copper titanate in #2; r²SCAN+U; G: 63 GPa; elastic modulus: 163 GPa
β-manganese dioxide; r²SCAN+U; G: 118 GPa; elastic modulus: 305 GPa